First-principles data

K2SnSe3 (P-1), -0.5% biaxial strain in the (001) plane by r²SCAN -> unit-cell edge length a 6.904 angstrom, cell parameter along the b axis 7.613 angstrom, c-axis lattice parameter 8.711 angstrom, theoretical density 3.565 g/cm^3, mean NN distance 2.793 angstrom, shortest center-to-vertex distance in the Se coordination polyhedron 2.475 angstrom [experiment: unstrained K2SnSe3 (triclinic, P-1): density = 3.53 g/cm³ (single crystal, calculated from X-ray cell)]